Simulation summary

antifluorite Rb2S was studied in PBEsol, where its lowest optical phonon at the zone centre (negative if imaginary) equals 82.31 cm⁻¹.

L12 PdCu3 in Pm-3m (-0.8% biaxial strain in the (001) plane) was studied in r2SCAN, where its lowest optical phonon at the zone centre (negative if imaginary) equals 145.7 cm⁻¹.